Calculated properties

the Ag(SO4)2³⁻ ion in water solution (linear, singlet, ligand bound by 2 sulfuryl O; ligand, in any protonation state: sulfate) was studied in B3LYP-D4/C-PCM with no outer waters, where its bond length from Ag to the ligand's sulfuryl O equals 2.119 Å.
Within r2SCAN, an O atom (neighbours Zn at 2.00 Å (which has 3 O), In at 2.14 Å (5 O), In at 2.22 Å (5 O), Zn at 2.23 Å (5 O), Zn at 2.24 Å (5 O); 2.85 Å from the defect) at an O vacancy with one H 2.7 Å away (charge 0; as H on metal; the missing O was bonded to 1 In and 3 Zn; the metals nearest to the vacant site are Zn at 1.8 Å, Zn at 1.9 Å, Zn at 1.9 Å, In at 2.6 Å and In at 2.9 Å) in amorphous indium-zinc oxide (1:2 In:Zn) (remark: a learned potential made the glass; it may ionize in a larger cell; this form is never the stable one in HSE06) is found to have a net s spin on the atom (in its PAW sphere) of 0.004 electrons and a net p spin on the atom (in its PAW sphere) of 0.040 electrons.
Within binary-encounter-Bethe (BEB) theory on G0W0 levels//ωB97X-D3(BJ), gaseous PS2 (name: phosphorus disulfide) (remark: this method missed its lab check) is found to have a peak total electron-impact ionization cross section of 11.2 Å².
Within optB88-vdW//rev-vdW-DF2, the reaction Si2H6* → SiH3SiH2* + H* on Si-terminated Mo3Si(110) precovered with 3.7 N(CH3)2 per nm² (1.35 nm² cell) (remark: the same calculation in rev-vdW-DF2 missed its lab check on clean surfaces' barriers; the layer rearranges into a higher form than its reference, and a lower one may exist; an adsorbate has partly split; an adsorbed state may be short-lived; the saddle has no imaginary mode on a rigid slab; the search may have missed a lower arrangement of the layer) is found to have an activation barrier from the adsorbed reactant of 0.27 eV.
Within TASK, a Si vacancy near the interface of HfSiO4 on Si(001) (1.8 Å into the Si from interface 1, the upper (001) face of Si against HfSiO4, at a site bonded to 4 Si) (remark: one site in one model; shallow levels aren't counted; a nearby site is lower; a lower state of another sort isn't counted; the defect moves or rebonds away from this site; its rebonding leaves an atom further out short of a bond) is found to have a stable charge with the Fermi level at the VBM of Si of 1 e and a stable charge with the Fermi level at the CBM of Si of -2 e.
Within HSE06, a Mg-on-Al substitution adjacent to a vacancy on the O sublattice in θ-alumina [C2/m] (most stable configuration of each charge state) (remark: its two charges lie on unlike sites or axes; not checked against measurements) is found to have a transition level above valence band (+1/-1) of 3.77 eV, a pressure coefficient of the transition level's height above the valence band (+1/-1) of -8 meV/GPa and a pressure coefficient of the transition level's depth below the conduction band (+1/-1) of 54 meV/GPa.
a complex of one sulfur vacancy and 2 hydrogen atoms near the interface of amorphous SiO2 on single-layer MoS2 (within 1L MoS2, 1.5 Å away from interface no. 1) was studied in HSE06+D3(BJ) (remark: one site in one model), where its net spin moment (charge state -1) equals 1 μB and its largest Hirshfeld spin of one atom, on Mo (charge state -1) equals 0.55 μB.
Within PBEsol on rescaled r2SCAN geometries, a free-standing 1.16 nm thick (0001) film of Al3Ir [P63/mmc] (9 atomic layers, both faces Al-terminated and cut 1.32 Å above the next Al/Ir layer) is found to have a density of states at the Fermi level of 0.232 states/(eV atom).
O migration by the interstitial mechanism in Ta2C [P-3m1] (at the highest saddle for diffusion within the (001) plane, O next to 3 Ta and 1 C) was studied in r2SCAN, where its shortest O-Ta distance equals 1.92 Å, its shortest O-C distance equals 2.48 Å, its distance of O from the nearest ideal Ta site equals 1.75 Å and its length of O's hop equals 1.88 Å.
Within HSE06 on r2SCAN geometries, an In atom (bonded to 5 O at 2.05 to 2.17 Å) in amorphous indium-gallium oxide (1:1 In:Ga) (quenched structure 5, no defects) (remark: such values missed their lab check, which had only other elements; a learned potential made the glass; the sign means little, as η is near 1) is found to have a quadrupole coupling C_Q of ¹¹⁵In of 101 MHz.
An ordered monolayer of the carboxylic acid C11H5F17O2 (R-COOH → RCOO* + ½ H2, R = 1H,1H,2H,2H-perfluorodecyl) on pristine Ta-terminated θ-TaN (0001) surface (2-molecule cell, 3.84 molecules/nm²) was studied in rev-vdW-DF2 (remark: this kind of calculation missed its lab check; a carboxylate has bent over, and binds through its carbon too), where its monolayer thickness (from the uncoated surface's top atom to the molecules', not counting H) equals 14.9 Å.
A surface O atom (bonded to 3 Ti, and to Hf of the adsorbate; 0.2 Å above the adsorbate-free surface's top heavy atom) beside reacted Hf(NEtMe)4 (turned into C12H35HfN4 (with H3 from the slab, on O)) on (111)-oriented TiN with O on every N site of the next growth layer and H attached to one of every three such O atoms (surface coverage 0.62 nm⁻²) was studied in r2SCAN on r2SCAN+rVV10 geometries (remark: an idealized termination; other products may be lower), where its Bader charge of O (ground state) equals -1.35 e.